Calculated properties

- monoclinic Dy$_2$O$_3$ (C2/m), zirconium on the dysprosium site (ZrDy), 4i site at (0.47, 0, 0.19), under the growth conditions most favorable for the defect: r2SCAN with HSE06 band edges (remark: further charges may be stable) formation energy with Fermi level at valence band top (charge +1) -4.12 eV
- CdZn3O4 (Pmn21), Tb on Cd's site, in the growth that favours it most: r2SCAN with HSE06 band edges (remark: further charges may be stable) formation energy with Fermi level at valence band top (charge +1) -1.63 eV, formation energy with Fermi level at valence band top (charge 0) 0.33 eV
- As$_2$CaMg$_2$ (P$\bar{3}$m1), arsenic self-interstitial ($\mathrm{As_{i}}$), defect formation energy minimized over growth conditions: r2SCAN with HSE06 band edges (remark: further charges may be stable) formation energy with Fermi level at valence band top (charge +3) 1.96 eV, formation energy with Fermi level at valence band top (charge +2) 2.02 eV, formation energy with Fermi level at valence band top (charge +1) 2.31 eV, formation energy with Fermi level at valence band top (charge 0) 3.13 eV, formation energy with Fermi level at valence band top (charge -1) 3.66 eV, formation energy with Fermi level at valence band top (charge -2) 6.05 eV
- Bi$_3$LaTe$_6$ (P2$_1$/m), bismuth antisite on the tellurium site (BiTe), Wyckoff site 2e at 0.12, 0.25, 0.48, growth conditions giving the lowest defect formation energy: r2SCAN+rVV10 with HSE06 band edges formation energy with Fermi level at valence band top (charge 0) 0.96 eV, formation energy with Fermi level at valence band top (charge -1) 0.97 eV
- alpha-MoO$_3$ (Pnma), interstitial lithium ($\mathrm{Li_{i}}$), Δμ from equilibrium with the host's decomposition products: r2SCAN+rVV10 with HSE06 band edges (remark: further charges may be stable) formation energy with Fermi level at valence band top (charge +1) -1.70 eV
- GaNbO$_6$Sr$_2$ (I4/m), magnesium on the gallium site (MgGa), defect formation energy minimized over growth conditions: r2SCAN with HSE06 band edges formation energy with Fermi level at valence band top (charge +1) 1.13 eV, formation energy with Fermi level at valence band top (charge -1) 2.01 eV
- CuNb$_3$O$_8$ (P2$_1$/c), niobium self-interstitial ($\mathrm{Nb_{i}}$), defect formation energy minimized over growth conditions: r2SCAN with HSE06 band edges formation energy with Fermi level at valence band top (charge +1) 5.82 eV, formation energy with Fermi level at valence band top (charge 0) 7.16 eV, formation energy with Fermi level at valence band top (charge -1) 8.55 eV
- KLaTe$_2$ (R$\bar{3}$m), iodine on the tellurium site (ITe), defect formation energy minimized over growth conditions: r2SCAN+rVV10 with HSE06 band edges formation energy with Fermi level at valence band top (charge +1) -1.28 eV, formation energy with Fermi level at valence band top (charge 0) 0.86 eV
- LaCuOSe (P4/nmm), Zr on La's site, in the growth that favours it most: r2SCAN with HSE06 band edges (remark: further charges may be stable) formation energy with Fermi level at valence band top (charge +1) 0.12 eV, formation energy with Fermi level at valence band top (charge 0) 1.95 eV
- P$_{10}$Zn$_7$ (Fdd2), oxygen on the phosphorus site (OP), 16b (0.08 0.25 0.21), allowed μ$_i$ giving the lowest defect E$_{form}$: r2SCAN with HSE06 band edges formation energy with Fermi level at valence band top (charge +1) 0.73 eV, formation energy with Fermi level at valence band top (charge 0) 2.48 eV, formation energy with Fermi level at valence band top (charge -1) 3.72 eV
- OS$_2$Y$_2$ (P2$_1$/c), chlorine on the sulfur site (ClS), Wyckoff site 4e at 0.18, 0.63, 0.58, growth conditions giving the lowest defect formation energy: r2SCAN with HSE06 band edges formation energy with Fermi level at valence band top (charge +1) -2.30 eV, formation energy with Fermi level at valence band top (charge 0) 1.18 eV
- TiO(SO4) (Pnma), O vacancy, site 4a at 0 0 0, in the growth that favours it most: r2SCAN with HSE06 band edges (remark: further charges may be stable; The perfect crystal gains by a distortion that a defect or a carrier set off in another calculation, so it is probably unstable at 0 K, and these numbers are for the undistorted form) formation energy with Fermi level at valence band top (charge +2) -3.82 eV, formation energy with Fermi level at valence band top (charge +1) -1.20 eV
- BiCu$_2$LaO$_2$Se$_2$ (P4mm), lead on the bismuth site (PbBi), defect formation energy minimized over growth conditions: r2SCAN with HSE06 band edges formation energy with Fermi level at valence band top (charge 0) 0.72 eV, formation energy with Fermi level at valence band top (charge -1) 0.73 eV
- Se$_4$Y$_2$Zn (Fd$\bar{3}$m), vacant yttrium site (VY), defect formation energy minimized over growth conditions: r2SCAN+rVV10 with HSE06 band edges (remark: further charges may be stable) formation energy with Fermi level at valence band top (charge +3) 2.00 eV, formation energy with Fermi level at valence band top (charge +2) 2.21 eV, formation energy with Fermi level at valence band top (charge +1) 2.40 eV, formation energy with Fermi level at valence band top (charge -1) 4.36 eV, formation energy with Fermi level at valence band top (charge -2) 5.00 eV, formation energy with Fermi level at valence band top (charge -3) 5.59 eV
- litharge (OPb), vacant lead site (VPb), defect formation energy minimized over growth conditions: r2SCAN+rVV10 with HSE06 band edges (remark: further charges may be stable) formation energy with Fermi level at valence band top (charge -2) 3.79 eV
- DyPS4 (I41/acd), Y on Dy's site, site 8b at 0 0.25 0.12, in the growth that favours it most: r2SCAN with HSE06 band edges formation energy with Fermi level at valence band top (charge 0) -0.06 eV